With r²SCAN, we obtain for the (10-11) surface of Sr5V3O12F (space group P63/m) a specific surface energy of 0.8 J m-2.
Calculations on GaScZnO$_4$ (space group P4$_1$22) with r2SCAN+rVV10 yield a magnetic moment of 0.0 μB per atom.
With Meep, on r2SCAN, we obtain for PdThY$_2$ (space group Pnma) a WGP extinction ratio at 193 nm of 10.9 dB and a TM transmittance of the wire-grid polarizer at 193 nm of 24 %.
With r²SCAN, we obtain for Au$_4$K$_3$Cs$_{12}$ (space group Im$\bar{3}$m) a minimum plasma energy over polarizations of 1.37 eV, a ratio of the second-largest to the largest principal plasma energy of 1, a solar absorptance of a flat surface of 64 %, a visible light transmittance of a film 10 nm thick of 89 %, a plasmonic FOM (−Re ε/Im ε) at 633 nm of 0.85 and a R(633 nm) of 42 %.
With PBEsol, we obtain for Bi$_2$Au$_2$Ca$_3$ (space group Cmmm) a modulus of rigidity (G) of 20 GPa and an elastic modulus (E) of 53 GPa.
With r2SCAN+U, we obtain for FeS$_2$O$_6$ (ferrous dithionate) (space group P$\bar{1}$) a modulus of rigidity (G) of 19 GPa and an elastic modulus (E) of 49 GPa.
Calculations on Ga$_2$GeS (space group I$\bar{4}$2d) (temperature: 300, mass of: S, mass: 79.0) with Boltzmann equation in r2SCAN+rVV10, with S's mass set to 79 yield a wave-like tunneling fraction of the lattice thermal conductivity at 300 K from the Boltzmann transport equation in r2SCAN with the mass of one element altered of 2.00 %, a r2SCAN BTE 4ph share of heat-carrying phonon scattering at T = 300 K with mass substitution on one element of 9.0 %, a phonon mean free path at 50% cumulative lattice thermal conductivity at 300 K (BTE, r2SCAN, one element's mass changed) of 86.3 nm, a κ$_L$ along a at 300 K (BTE, r2SCAN, one element's mass modified) of 10.60 W/(m K), a b-direction κ$_{ph}$ at 300 K from the Peierls–Boltzmann equation at the r²SCAN level, with one element assigned a different atomic mass of 10.60 W/(m K) and a phonon thermal conductivity in the c direction at 300 K from the BTE with r2SCAN force constants and one element assigned a different mass of 10.07 W/(m K).
Calculations on the Cu$_3$Pd$_2$Tb (11$\bar{2}$2) surface (space group P6/mmm) with r²SCAN yield a specific surface energy of 1.6 J m-2.
With r2SCAN+rVV10, we obtain for MoTa$_2$ (space group I4/mmm) a ratio of the second-largest to the largest principal plasma energy of 1, a solar absorptance of a flat surface of 36 %, a visible light transmittance of a film 10 nm thick of 21 %, a plasmonic FOM (−Re ε/Im ε) at 633 nm of 0.00, a R(633 nm) of 55 % and a difference in %R between polarizations (λ = 633 nm) of 1 points.
Calculations on VPuSi$_3$ (space group P6$_3$/mmc) with r²SCAN yield a mean absorption cross section per unit volume of a small sphere in water at wavelengths from 400 to 700 nm of 9.8 μm² per μm³.
Calculations on Sr$_2$SeS (space group R$\bar{3}$m) (temperature: 300) with HSE06 yield a largest eigenvalue of the κ$_l$ tensor at 300 K (HSE06 + BTE) of 6.39 W/(m K), an average lattice thermal conductivity without isotope scattering at 300 K from the Boltzmann transport equation using HSE06 of 6.37 W/(m K), a four-phonon scattering fraction for heat-carrying phonons at 300 K (BTE, HSE06) of 10.1 %, a HSE06 BTE mean free path Λ$_{50}$ at 50% thermal conductivity accumulation at 300 K of 29.5 nm, a lattice thermal conductivity along the a axis at 300 K from the Boltzmann transport equation with HSE06 of 6.21 W/(m K) and a κ$_{lat}$ along the b axis at 300 K from the phonon Boltzmann equation in HSE06 of 6.21 W/(m K).
Calculations on TaTiCrO$_6$ (space group P$\bar{4}$2$_1$m) with r2SCAN+U yield a theoretical density of 6.47 g cm⁻³ and an energy above the convex hull of competing phases of -1 meV/atom.
Calculations on a (100)-oriented surface of kosmochlor (CrNaSi$_2$O$_6$) with r2SCAN+U yield a specific surface energy of 1.4 J m-2.
Calculations on La$_3$Ga$_5$SiO$_{14}$ (LGS) (space group P3) with HSE06 yield a calculated E$_g$ of 5.5 eV.
Calculations on L21 InPd$_2$Sc with r²SCAN yield a formation energy from the elements of -0.9 eV per atom.
With r²SCAN, we obtain for GdLa$_2$O$_3$ (space group P$\bar{3}$m1) a theoretical density of 8.25 g cm⁻³, an energy above the convex hull of competing phases of 41 meV/atom, an atomisation energy per atom of 6.44 eV per atom and a density of states at the Fermi level of 0.48 per eV per atom.
With r2SCAN, from the optical spectrum, we obtain for Ba3Ru2O9 (space group R-3m) (wavelength: 633, thickness: 10) a Drude plasma frequency of 0.90 eV.
With LDA, we obtain for the (210) surface of Ti2NbBi (space group P42/mmc) a work function φ of 4.2 eV.
With an independent-particle absorption spectrum (r2SCAN+U, shifted to HSE06's gap), we obtain for V$_2$TiO$_4$ (space group Fd$\bar{3}$m) (gap: HSE06, wavelength: 589, thickness: 50) a calculated offset of the absorption edge above E$_g$ of 0.11 eV, an optical constant n at 589 nm of 2.99 and a birefringence (λ = 589 nm) of 0.122.
With HSE06, we obtain for MgTeO4 (space group P21/c) (remark: without LO-TO splitting) a maximum zone-center phonon frequency (no LO-TO splitting) of 814 cm^-1.
With r²SCAN, we obtain for IrY$_3$O$_6$ (space group R$\bar{3}$) a κ$_L$ along a at 300 K (BTE, r2SCAN) of 9.48 W/(m K), a b-axis lattice thermal conductivity at 300 K from the Boltzmann transport equation with r2SCAN of 9.48 W/(m K), a phonon thermal conductivity along the c axis at 300 K from r2SCAN Boltzmann transport calculations of 6.50 W/(m K), a MFP below which phonons contribute 50% of κ$_{lat}$ at 300 K (r²SCAN, BTE) of 69.0 nm, a lattice contribution to the thermal conductivity at 300 K (directional average, single isotope per element, r2SCAN + BTE) of 8.50 W/(m K) and a r2SCAN four-phonon scattering fraction for heat-carrying modes at 300 K of 4.38 %.
With r²SCAN, we obtain for Al$_2$SiSe (space group I$\bar{4}$2d) a V/N of 23 Å³ per atom.
With r²SCAN, we obtain for AlMnSi (space group I4mm) a V/N of 12 Å³ per atom.
With r²SCAN, we obtain for SnAg$_3$Te$_3$ (space group R$\bar{3}$) a modulus of rigidity (G) of 16 GPa and an elastic modulus (E) of 41 GPa.